Q: What does r2SCAN on r2SCAN+rVV10 geometries give for an unsupported 5-cation-layer Hf0.5Zr0.5O2 (101) slab cleaved from the tetragonal P42/nmc phase (Miller indices referred to a 3.6 × 3.6 × 5.2 Å cell, alternating Hf and Zr planes, 4 HF adsorbed per 45 Å² cell on each surface) (remark: not checked against measurements; the bare film is only metastable; it may have no barrier to the lower form; only metastable)?
A: The energy of adsorption on the initially bare film, per HF (negative when energetically favoured) is -1.625 eV.

Task: estimate the r2SCAN+rVV10 result for an unsupported 5-cation-layer HfO2 (101) slab cleaved from the tetragonal P42/nmc phase (indexed in a 3.6 × 3.6 × 5.2 Å basis, double-sided HCl adsorption, 3 per side per 45 Å² cell) (remark: not checked against measurements; the bare film is only metastable; it may have no barrier to the lower form; only metastable).
Answer: energy of adsorption on the initially bare film, per HCl (negative when energetically favoured) -1.403 eV

Task: estimate the r2SCAN+rVV10 result for a free-standing (100) slab of nonpolar orthorhombic (Pbcn) ZrO2 with 6 cation layers (O exchanged for NH on both surfaces at 1 per 29 Å² each, indexed to lattice parameters 5.0, 5.6 and 5.2 Å) (remark: not checked against measurements; the Pbcn crystal isn't quite a minimum; the bare film is only metastable; it may have no barrier to the lower form; only metastable).
Answer: energy per O-to-NH exchange on the clean film by reaction with NH3 and loss of H2O (products minus reactants) 0.875 eV